Calculated properties

indium phosphide (InP) [#216], Si_P at the P core of the 30° Shockley partial dislocation, Burgers vector 1/6⟨112⟩, line along ⟨110⟩, glide plane (111), core structure: glide set, with its core atoms paired along the line, one defect per 16.7 Å of line by r²SCAN -> nearest-neighbor distance of Si at the dislocation core, charge state -1 2.33 Å, Löwdin Q(Si), core site, charge state -1 -0.11 e, distance from the dislocation core center to the most stable site, q = -1 0.6 Å, percentage excess in Voronoi volume, in the pristine core, at its preferred site in charge state -1 -3.5 %
amorphous oxide of In and Ga in the atomic ratio 1:5, O atom (bonded to 3 Ga at 1.87 to 1.88 Å), defect-free, quenched sample 4 by HSE06 on r2SCAN geometries (remark: such values missed their lab check; a learned potential made the glass) -> ¹⁷O C_Q 6.74 MHz
stepped W(110) surface with a single Nb adatom at a close-packed step by r2SCAN+rVV10 (remark: this method missed its lab check on barriers; the slab's magnetism may be an artefact) -> upper-terrace surface diffusion activation energy, hop mechanism 0.658 eV, migration barrier along the step bottom, by hopping 0.726 eV, barrier for adatom descent by rolling over the step edge, from the upper-edge site 1.977 eV, Ehrlich–Schwöbel barrier via hopping (saddle-point energy at the step minus that on the terrace) 1.814 eV, Eex for descent of the step (from the upper edge) 1.467 eV, Ehrlich–Schwoebel barrier for exchange (step-descent saddle energy minus terrace saddle energy) 1.305 eV
bare β-Si3N4(0001), F atom (bonded to Si of the surface) of reacted BF3 (split into BF2 (on N and Si) and F (on Si)), coverage 0.67 per nm² by r2SCAN+rVV10 (remark: the surface is metastable, as it has a lower form; other products may be lower) -> bond length between adsorbate F and surface Si 1.57 Å, height z (z = 0 at the top heavy atom of the adsorbate-free surface) 1.1 Å
adsorbate-free Ir (111) facet, N atom (bonded to 2 C and Hf, and to Ir of the surface; one of 2 alike) of intact adsorbed Hf(NEtMe)4, coverage 0.63 per nm² by r2SCAN on r2SCAN+rVV10 geometries -> Bader atomic charge q(N) in the electronic ground state -1.13 e, q_Bader(N) with the core hole (hole charge included) -1.15 e, Bader electrons gained by the adsorbate upon core-hole creation (overestimates the charge transfer) 0.67
the product complex of the gas-phase ligand exchange Ir(acac)(CO)2 + TiCl4 → IrCl(CO)2 + Ti(acac)Cl3, singlet; acac: acetylacetonate by r2SCAN-D4//ωB97X-D3(BJ) (remark: not checked against measurements) -> relative enthalpy at 298 K (vs. separated reactants) -80.8 kJ mol⁻¹
SiO2(0001) (α-quartz, 9.7 geminal SiOH/nm²), etch step (*O)SiCl3 + HCl(g) → *OH + SiCl4(g) (HCl breaking the last Si-O back bond; once the site has reacted with 1 HCl), 1.44 nm² cell by r2SCAN+rVV10 -> slab valence band maximum (VBM) including surface states, relative to vacuum, before reaction -8.04 eV, lowest unoccupied level of the slab relative to the vacuum level before reaction -1.72 eV, out-of-plane dipole change per cell at the transition state (relative to the surface before reaction, positive outwards) -0.15 e Å
protolytic elimination of HBr from W(CH3O)2Br3 + CH3OH to form W(CH3O)3Br2 in the gas phase by ωB97X-D3(BJ) -> d(W-Br) for the reacting bond of reactant 1 2.39 Å, W–Br Mayer bond order in the first reactant (reacting bond) 1.17, Hirshfeld charge of W in the first reactant 0.57 e, length of the reacting H–O bond in the second reactant 0.96 Å, Mayer bond order of the reacting H-O bond in the second reactant 0.98
hydrogen interstitial defect in amorphous Ga-Sn-Zn oxide of metal composition Ga:Sn:Zn = 1:2:4 by HISS (remark: a learned potential made the glass; not checked against measurements; a larger cell would probably lower r2SCAN's barrier at some sites) -> σ over sites of the lowest single-hop barrier for metal-bonded H to hydroxyl, charge -1 0.56 eV
H-terminated Ge(111) (one H per surface Ge atom), band of the antisymmetric Hf-N stretch of N bonded to two C and Hf (mixed with the rock of CH3 bonded to N; symmetric N-C stretch of CH3 bonded to N; 2 modes per cell) at the reacting site after the step Ge-H* + Hf(NMe2)4 → Ge-Hf(NMe2)3* + HNMe2, 1.2 nm² cell by GGA-PBEsol (remark: not checked against measurements; the product may have lower forms) -> integrated IR absorption intensity per cell, polarised along the surface normal 0.0 km/mol
bare (110)-oriented Cu, band of the symmetric N-C stretch of CH3 bonded to N (one mode per cell) at the reacting site after the step SiMe3(NMe2) → SiMe3* + NMe2*, 1.1 nm² cell by r2SCAN+rVV10 (remark: such values missed their lab check in r2SCAN+rVV10; the product may have lower forms) -> harmonic normal-mode frequency 933 cm^-1, vibrational wavenumber in the harmonic approximation with hydrogen exchanged for deuterium 814 cm^-1
monoclinic HfO2 [P21/c], Lu on Hf's site next to interstitial Cu, charge +2, atom: Lu with 7 O at 2.14 to 2.31 Å, part of the defect by HSE06 ΔSCF on r2SCAN geometries (remark: such values missed their lab check, which had only other elements) -> Lu 4d core-level binding energy shift relative to substitutional Lu on the Hf site in charge state -1 0.90 eV
bilayer of GaSe-type In2SeTe (Se-In-In-Te from the bottom) on GaSe-type In2SeTe (Te-In-In-Se from the bottom) with its upper layer shifted 5/12 of the cell's long diagonal from AbbA AbbA stacking, sites lettered from the bottom, anions in capitals, AbbA BccB is at 1/3 by r2SCAN+rVV10 (remark: not checked against measurements) -> total energy minus that of the AbbA BccB stacking sequence 14.35 meV per unit cell, interlayer spacing d (between the facing atomic planes) 3.127 Å, potential step (top vacuum minus bottom vacuum) 16.5 mV
amorphous In-Ga oxide (In:Ga = 3:1), O atom (bonded to 4 In; 3.17 Å from the defect) at an O vacancy with one H 2.6 Å away (charge -1; as H on metal; the missing O was bonded to 3 In; the metals nearest to the vacant site are In at 1.6 Å, In at 2.2 Å, In at 2.5 Å, In at 2.8 Å and Ga at 3.0 Å) by r²SCAN (remark: not checked against measurements; a learned potential made the glass; it may ionize in a larger cell; metals trap two of the electrons, and in HSE06 such forms are almost never as stable as charge +1; without the cell's charged background, about 0.2 eV higher per unit of positive charge; with the core hole its sign may differ) -> initial-state contribution to the O 1s binding energy shift from the average over O atoms in the defect-free film 0.33 eV, O 1s binding energy shift without final-state effects, relative to the same atom in the absence of the defect 0.27 eV
antiparallel MgCl2/PtS2 heterobilayer with AbC BaC stacking (MgCl2 on top), sites lettered from the bottom, anions in capitals, strained to a common lattice by HSE06 on r2SCAN+rVV10 geometries (remark: not checked against measurements) -> theoretical band gap 2.63 eV
reaction N2H4* → 2 NH2* on Ru(10-15) precovered with 2.4 Me-amd per nm², 1.69 nm² cell, Me-amd: N,N'-dimethylacetamidinate by harmonic transition-state theory on optB88-vdW//rev-vdW-DF2 (remark: the same calculation in rev-vdW-DF2 missed its lab check on clean surfaces' barriers; any barrier to entering the layer is left out) -> log10(sr) at 300 °C, with sr the reactive sticking coefficient without blocking by the layer 0.0